Crystal	System	Theory	Remark	Dissociation energy at 0 K [eV]
gas-phase dissociation Ti(OMe)3(SMe)⁻ → Ti(OMe)3⁻ + SMe	-	ωB97M-V//ωB97X-D3(BJ)	not checked against measurements	3.70
removal of one neutral chlorine atom from TaCl3I⁺ in vacuum to leave TaCl2I⁺	-	ωB97M-V//ωB97X-D3(BJ)	not checked against measurements	4.70
gas-phase dissociation Co(CO)(NO)(CNMe)⁺ → Co(CO)(CNMe) + NO⁺	CNMe: methyl isocyanide	ωB97M-V//ωB97X-D3(BJ)	not checked against measurements; the double hybrid and the other functionals disagree; spin-contaminated	4.50
gas-phase dissociation Ru(dmpd)2⁻ (rearranged) → Ru(dmpd)⁻ + dmpd	dmpd: 2,4-dimethylpentadienyl	ωB97M-V//ωB97X-D3(BJ)	not checked against measurements; the ion is at best metastable	4.00
SiCl⁺ → Si⁺ + Cl in the gas phase	-	ωB97M-V//ωB97X-D3(BJ)	not checked against measurements	5.24
PbF⁺ → Pb⁺ + F in the gas phase	-	ωB97M-V//ωB97X-D3(BJ)	not checked against measurements	3.53
SiCl(NH2)2⁺ + NH2 dissociation channel of isolated SiCl(NH2)3⁺	-	ωB97M-V//ωB97X-D3(BJ)	not checked against measurements	1.90
the gas-phase dissociation CF3SH⁺ → CF2SH + F⁺	parent molecule: trifluoromethanethiol	ωB97M-V//ωB97X-D3(BJ)	not checked against measurements	12.01
gas-phase dissociation Zr(iPr)(OMe)3⁺ → Zr(iPr)(OMe)2⁺ (rearranged) + OCH3	-	ωB97M-V//ωB97X-D3(BJ)	not checked against measurements	3.36
gas-phase dissociation RuCpH(CO)2⁻ → RuH(CO)2⁻ + Cp	-	ωB97M-V//ωB97X-D3(BJ)	not checked against measurements; the ion is at best metastable; a dipole-bound anion wouldn't show in this basis	2.92
the gas-phase dissociation C2H3Cl⁻ (in loosely held pieces) → CHClCH⁻ (as loosely held pieces) + H	parent molecule: chloroethylene	ωB97M-V//ωB97X-D3(BJ)	not checked against measurements; the ion is at best metastable	1.44
gas-phase dissociation ZrMeF⁺ → ZrF⁺ + CH3	-	ωB97M-V//ωB97X-D3(BJ)	not checked against measurements	3.08
the gas-phase dissociation MoO2(NH2)2⁻ → MoO(NH2)2 + O⁻	-	ωB97M-V//ωB97X-D3(BJ)	not checked against measurements; a ground state's spin is unsure	6.16
gas-phase dissociation ZrCp2Me⁻ → ZrCp2 + CH3⁻	-	ωB97M-V//ωB97X-D3(BJ)	not checked against measurements; a ground state's spin is unsure	3.08
the gas-phase dissociation IrCl2Br⁺ → IrCl2 + Br⁺	-	ωB97M-V//ωB97X-D3(BJ)	not checked against measurements; a ground state's spin is unsure	3.92
gas-phase dissociation TaCl2(OMe)⁺ → TaCl(OMe) + Cl⁺	-	ωB97M-V//ωB97X-D3(BJ)	not checked against measurements; a ground state's spin is unsure; spin-contaminated	10.70